Crystal & Space group & System & expt. & Theory & Remark & Result \\
\hline
body-centered cubic Ta & - & - & a = 3.303 Å (293 K, X-ray diffraction), density = 16654 kg/m³ (bcc, 293 K) & r²SCAN & - & lattice parameter a 3.305 angstrom; ρ 16.65 g/cm^3; ⟨d$_{NN}$⟩ 2.862 angstrom; shortest interatomic distance 2.862 angstrom \\
B$_6$Np & P4/mmm & - & - & PBEsol & - & lattice parameter a 4.054 angstrom; c 4.055 angstrom \\
GeSi$_5$ & P$\bar{6}$m2 & neutral Va$_{\mathrm{Si}}$ (site 4 of 5), germanium-rich, 48 atoms/cell & - & WC & doubtful: it includes the strain energy of another functional's geometry & defect formation enthalpy ΔH$_f$ 2.67 eV \\
Pb2SnSeTe2 & P1 & neutral Pb-on-Sn antisite (next to 1 Se and 5 Te), 24-atom cell, from the pure elements & - & SCAN+rVV10 & doubtful: it includes the strain energy of another functional's geometry & defect formation enthalpy ΔH$_f$ -0.25 eV \\
Bi$_2$CaIn$_3$(001) slab & C2/c & 8.9 Å thick film & - & HSE06 & doubtful: it includes the strain energy of another functional's geometry & specific surface energy 0.26 J m⁻² \\
AlN$_2$Y & Pna2$_1$ & - & - & r²SCAN & - & formation energy -1.62 eV atom⁻¹ \\
CoNi$_4$Pd$_2$Pt$_2$ & Imm2 & - & - & PBEsol+DMFT & - & largest persistent d-electron local moment in the paramagnet 1.657 μB; largest equal-time local magnetic moment of any d shell 1.922 μB; mass enhancement factor 2.800 \\
S$_6$Se$_4$Sn$_5$ & - & freestanding sheet & - & LDA & - & calculated max. energy gap near E$_F$ 0.910 eV; calculated energy separation between the highest filled and lowest empty states 0.910 eV \\
Ga3Al3P4Sb2 & Cm & Ge substituting for Al (site 1 of 3), 1 in 9 & - & PBEsol & - & calculated max. energy gap near E$_F$ 0.385 eV; calculated energy separation between the highest filled and lowest empty states 0.000 eV \\
A15 Mo$_3$Sn & Pm$\bar{3}$n & Ti$_{\mathrm{Sn}}$, 1 of 8 replaced & - & r2SCAN+SOC & - & ΔE$_{sub}$ -0.58 eV \\
RhPt & - & (10-11) film, about 9 Å thick ({533} on the underlying cubic axes), with Ni for the outermost Pt & - & PBEsol & - & net magnetic moment μ 0.15 μB per atom \\
Ga$_4$Pt$_3$Y$_2$Zn & C222 & Ni$_{\mathrm{Pt}}$ (4-fold site), 1 of 9 replaced & - & PBEsol & - & ΔE$_{sub}$ 0.94 eV \\
InRu$_3$Zr$_2$ & P4/mmm & neutral In$_{\mathrm{Ru}}$ (next to 4 In, 6 Ru and 4 Zr), supercell size: 24 atoms & - & HSE06 & - & N(E) within ~0.4 eV of E$_F$ 0.214 states/eV per atom \\
Bi$_2$Hf$_4$PSb & P$\bar{3}$m1 & - & - & PBEsol & - & N(E) within ~0.4 eV of E$_F$ 0.307 states/eV per atom \\
double perovskite AlCa$_2$NbO$_6$(010) slab & - & 10.8 Å thick film & - & PBEsol & - & ionization potential 5.98 eV \\
TaNb2WC4 & R3m & - & - & r2SCAN+SOC & - & N(E) within ~0.2 eV of E$_F$ 0.337 states/eV per atom \\
Pd$_{20}$Te$_7$ & R$\bar{3}$ & Al$_{\mathrm{Pd}}$ (site 1 of 4), 1 of 20 replaced & - & r2SCAN+SOC & doubtful: it includes the strain energy of another functional's geometry & ΔE$_{sub}$ -0.91 eV \\
Y5Ge3 & P63/mcm & Si substituting for Ge, 1 in 12 & - & LDA & - & N(E) within ~0.4 eV of E$_F$ 0.656 states/eV per atom \\
AgAu$_3$Sr$_2$ & Cm & neutral Va$_{\mathrm{Sr}}$ (site 2 of 2), 24-atom simulation cell, with respect to the elemental phases & - & optPBE-vdW & doubtful: it includes the strain energy of another functional's geometry & defect formation enthalpy ΔH$_f$ 2.83 eV \\
Mg$_2$O$_4$Si & Cmc2$_1$ & C$_{\mathrm{O}}$ (site 1 of 4), 1 of 24 replaced & - & HSE06 & - & lattice parameter a 2.773 angstrom; unit cell dimension b 9.438 angstrom; c 9.399 angstrom; average distance from the impurity site to the 4 nearest atoms 2.023 angstrom; change in cell volume per atom 1.650 % \\
CuHf$_4$Ir$_3$ & I4/mmm & - & - & r2SCAN+SOC & - & N(E) within ~0.4 eV of E$_F$ 0.543 states/eV per atom \\
Pb$_5$S$_6$Sn & P2/m & - & - & HSE06 & - & formation energy -0.51 eV atom⁻¹ \\
SSe$_3$TeZn$_5$ & R3m & - & - & GAM & - & electron band mass 0.12 m_e \\
Ca$_4$FeO$_5$(001) slab & I4/m & 9.4 Å thick film & - & PBEsol & - & N(E) within ~0.2 eV of E$_F$ 0.291 states/eV per atom; spin polarization near the Fermi level -100 %; max. atomic spin moment m$_s$ 3.501 μB \\
Ag$_2$Au$_6$Ge(010) slab & Cmmm & 7.0 Å thick film & - & r²SCAN & - & ⟨d$_{NN}$⟩ 2.771 angstrom; vertical distance between the film's topmost and bottommost nuclei 5.030 angstrom; shortest interatomic distance 2.740 angstrom \\
C$_2$GeSi$_4$ & Cm & neutral Va$_{\mathrm{Si}}$ (site 4 of 8), supercell size: 42 atoms & - & optB88-vdW & - & N(E) within ~0.4 eV of E$_F$ 0.167 states/eV per atom \\
S$_3$Sb$_2$ & P2$_1$/c & freestanding sheet, thickness of 2 layers & bulk S3Sb2 (Pnma): band gap = 1.7 eV (0 K) & HISS & - & calculated electronic band gap 2.94 eV \\
SiGe3O8 & Cc & - & - & PBEsol & - & mixing energy relative to SiO$_2$ and GeO$_2$ in the C2/c structure 7.544 meV/atom \\
C$_3$Ta$_2$Ti$_2$ & P$\bar{1}$ & - & - & PBEsol & - & N(E) within ~0.4 eV of E$_F$ 0.339 states/eV per atom \\
Bi$_4$CaY$_3$(110) slab & P2/c & 11.2 Å thick film & - & optB88-vdW & doubtful: it includes the strain energy of another functional's geometry & specific surface energy 0.82 J m⁻² \\
AtNTh & P4/nmm & freestanding sheet, thickness of 2 layers & - & r2SCAN+D3(BJ) & - & electron band mass 0.56 m_e \\
InMgPd$_{14}$ & P4/mmm & neutral Va$_{\mathrm{Pd}}$ (site 1 of 5), supercell size: 32 atoms & - & r²SCAN & - & average outward displacement of the defect's nearest neighbors -0.038 angstrom; maximum host-atom displacement Δr$_{max}$ 0.049 angstrom \\